{"compound": "m-hafnium(IV) oxide", "system": "O(i)–Sn(Hf) pair, charge +2, atom: Sn with 7 O at 2.04 to 2.44 Å, part of the defect", "method": "r2SCAN ΔSCF", "remark": "such values missed their lab check, which had only other elements", "core-level Sn 3d binding-energy shift (relative to Sn on Hf's site at charge 0) [eV]": 0.68, "initial-state part of the Sn 3d shift (relative to Sn on Hf's site at charge 0) [eV]": 0.70, "final-state (screening) part of the Sn 3d shift (relative to Sn on Hf's site at charge 0) [eV]": -0.02}